Computed values

- (101) surface of α-cristobalite SiO$_2$ with 4.9 Q³ silanols/nm², band of the Si-O stretch of OH bonded to Si (mixed with the bend of OH bonded to Si; motion of the slab's own bonds; the 3rd highest in wavenumber of 3 such; one mode per cell) at the reacting site after the step O-HfBr3* + H → O-HfBr2* + HBr (earlier: HfBr4 binds at O-H and loses Br as HBr), lateral cell size 1.6 nm²: rev-vdW-DF2 (remark: not checked against measurements; the product may have lower forms; less sure, as it couples to atoms that were held) IR intensity per cell with the field normal to the surface 24 km/mol